{"formula": "Sc2SbAsO8", "sg": "P-1", "xc": "vdW-DF3-opt2", "energy of mixing from ScSbO4 and ScAsO4 in the P21/c structure [meV/atom]": 6.783}